Calculated properties

ZrW2C3 in Immm | PBEsol | ΔE_f: -0.23 eV/atom